free-standing (001) slab of monoclinic (P21/c) Hf0.5Zr0.5O2 with 6 cation layers, Hf and Zr in alternate planes, at -3% biaxial strain, bare
functional: r²SCAN+rVV10
remark: not checked against measurements
mean bond length of O bound to 2 cations (at the face with the higher vacuum level): 2.01 Å
mean Bader charge of O bound to 2 cations (at the face with the higher vacuum level): -1.27 e
mean bond length of O bound to 3 cations (at the face with the higher vacuum level): 2.05 Å
mean Bader charge of O bound to 3 cations (at the face with the higher vacuum level): -1.28 e
mean bond length of O bound to 4 cations (at the face with the higher vacuum level): 2.22 Å
mean Bader charge of O bound to 4 cations (at the face with the higher vacuum level): -1.36 e

polar o-phase (Pca21) ZrO2 (010) film with 6 layers of metal ions and vacuum on both sides, polar axis c, at +3% biaxial strain, bare
functional: r²SCAN+rVV10
remark: not checked against measurements; it may have no barrier to the lower form; only metastable
mean bond length of O bound to 2 cations (at the surface): 1.98 Å
mean Bader charge of O bound to 2 cations (at the surface): -1.21 e
mean bond length of O bound to 4 cations (at the surface): 2.27 Å
mean Bader charge of O bound to 4 cations (at the surface): -1.38 e